DFT results

aluminum phosphate (AlPO4) [#82], -2.25% biaxial strain in the (001) plane
functional: DFT-r2SCAN
energy relative to the unstrained cell: 1.650 meV/atom
mean in-plane stress, positive in tension: -0.772 GPa

Hg5S3SeTe [#160], -3% biaxial strain in the (0001) plane
functional: Stillinger-Weber (force field)
energy relative to the unstrained cell: 14.13 meV/atom
mean in-plane stress, positive in tension: -2.881 GPa

InGaAl2Sb4 [#8], -0.5% uniaxial strain along [001]
functional: DFT-PBEsol
energy relative to the unstrained cell: 0.215 meV/atom
uniaxial stress, positive in tension: -0.351 GPa

C14 Laves phase TiFe2 [P63/mmc], +3.6% uniaxial strain along [0001], other dimensions held
functional: SevenNet-l3i5 (machine-learned potential)
energy relative to the unstrained cell: 6.846 meV/atom
uniaxial stress, positive in tension: 4.999 GPa

InAl2P3 [#156], +1% uniaxial strain along [1-100]
functional: MACE-MPA-0 (machine-learned potential)
energy relative to the unstrained cell: 0.753 meV/atom
uniaxial stress, positive in tension: 1.074 GPa

ordered NbAs0.25P0.75 [#5], +1.6% biaxial strain in the (001) plane, other dimensions held
functional: SevenNet-0 (machine-learned potential)
energy relative to the unstrained cell: 9.339 meV/atom
mean in-plane stress, positive in tension: 5.396 GPa

RuCu4Al10 [R-3m], +0.8% biaxial strain in the (0001) plane
functional: MACE-MPA-0 (machine-learned potential)
energy relative to the unstrained cell: 1.175 meV/atom
mean in-plane stress, positive in tension: 1.427 GPa

InSe, sheet, -0.8% uniaxial strain in its plane, at right angles to a shortest lattice vector
functional: DFT-PBE
energy relative to the unstrained cell: 0.328 meV/atom
uniaxial stress, positive in tension: -0.365 N/m